Computed values

Within r2SCAN+rVV10, K2Ca3Pt9P7 (space group P-6) is found to have a density of 10.04 g/cm³, a cohesive energy of 4.96 eV/atom and a states at Fermi level of 0.463 per eV per atom. Within DFT-r2SCAN, ThCu (space group Cmcm) is found to have a density of 10.82 g/cm³, an energy above competing phases of 22 meV/atom, a cohesive energy of 5.03 eV/atom and a states at Fermi level of 1.14 per eV per atom. Nb3O4(PO4)2F (space group No. 14) was studied in r2SCAN+rVV10, where its density equals 3.56 g/cm³, its energy above competing phases equals 32 meV/atom and its cohesive energy equals 6.25 eV/atom. Within DFT-r2SCAN, ordered LiSn0.5Ge0.5S2 (space group No. 8) is found to have a density of 3.19 g/cm³, an energy above competing phases of 16 meV/atom and a cohesive energy of 3.64 eV/atom.